First-principles data

At the PET-OMat-S (machine-learned potential) level, CuCrBr4 (P2/m) (remark: doubtful: it includes the strain energy of another functional's geometry) shows a formation energy of -0.70 eV/atom.
At the DFT (LDA) level, tungsten nitride (WN) (P6<sub>3</sub>mc, no. 186) (remark: doubtful: it includes the strain energy of another functional's geometry) shows a formation energy of -0.40 eV/atom. Experimentally, WN (phase not stated) has a formation enthalpy of -24 kJ/mol.
At the DFT-PBE level, Sc4InGaAl2O12 (R3) shows a formation energy of -2.90 eV/atom.
According to PBEsol+D3(BJ), In<sub>2</sub>Ga<sub>2</sub>Se<sub>3</sub>Te (Pm, no. 6) has a formation energy of -0.42 eV/atom.
At the PET-MAD-S 1.6 (machine-learned potential) level, SnCSi<sub>22</sub> (Amm2, no. 38) shows a formation energy of 0.08 eV/atom.
According to PET-MAD-S 1.6 (machine-learned potential), sodium lithium gallium sulfide (NaLi<sub>3</sub>Ga<sub>4</sub>S<sub>8</sub>) (P-4, no. 81) has a formation energy of -1.19 eV/atom.
At the r2SCAN+SOC level, a two-dimensional structure of yttrium bromide (YBr) (P-3m1, no. 164) (1 layer thick) (remark: doubtful: it includes the strain energy of another functional's geometry) shows a formation energy of -1.43 eV/atom.
According to DFT-PBEsol, ZrSe2 (P21/c) has a formation energy of -1.28 eV/atom.
According to PBE+D3(BJ), a two-dimensional structure of hafnium titanium sulfide (Hf<sub>3</sub>TiS<sub>8</sub>) (P2/m, no. 10) (1 layer thick) has a formation energy of -1.53 eV/atom.
At the MACE-MPA-0+D3(BJ) (machine-learned potential) level, Sc2AlInN4 (Pmmm) shows a formation energy of -1.28 eV/atom.
At the PET-OMat-S (machine-learned potential) level, Sn2Si4C3Ge3 (Cm) shows a formation energy of 0.38 eV/atom.
At the DFT-PBEsol level, the Pt-Fe-Co-Ni compound PtFeCoNi<sub>5</sub> (Immm, no. 71) shows a formation energy of -0.05 eV/atom.